Computed values

Within MACE-MPA-0 (machine-learned potential), BeAl (space group Pm-3m) is found to have a formation energy of 0.30 eV atom⁻¹.
Within PBEsol, Sr2TiZrO6 (space group P4/mmm) is found to have a formation energy of -3.27 eV atom⁻¹.
PtNiSi (space group F-43m, no. 216) was studied in r2SCAN (remark: doubtful: it includes the strain energy of another functional's geometry), where its formation energy equals -0.18 eV atom⁻¹.
Within r2SCAN, In3NPAs (space group P3m1) is found to have a formation energy of -0.10 eV atom⁻¹.
MoReCo2P2 (space group Pmn21) was studied in PET-OMat-S (machine-learned potential), where its formation energy equals -0.50 eV atom⁻¹.
KPb2 (space group Fd-3m, no. 227) was studied in PBE, where its formation energy equals -0.16 eV atom⁻¹.
Within PBEsol, Sc3AlN4 (space group R-3m, no. 166) is found to have a formation energy of -1.84 eV atom⁻¹.
Within PBE, Nb4C3N (space group Pm-3m, no. 221) (remark: doubtful: it includes the strain energy of another functional's geometry) is found to have a formation energy of -0.72 eV atom⁻¹.
MoO3 (space group Cmcm) was studied in LDA (remark: doubtful: it includes the strain energy of another functional's geometry), where its formation energy equals -2.23 eV atom⁻¹. As measured, MoO3 (orthorhombic, Pnma) has a formation enthalpy of -745 kJ/mol, or -1.93 eV/atom (298 K).
LiPbBi (space group F-43m, no. 216) was studied in PBEsol, where its formation energy equals -0.12 eV atom⁻¹.
Within MACE-MPA-0 (machine-learned potential), LaRh2InSn (space group I4mm, no. 107) is found to have a formation energy of -0.61 eV atom⁻¹.
Ni2PAsS2 (space group P2_1, no. 4) was studied in PBE, where its formation energy equals -0.34 eV atom⁻¹.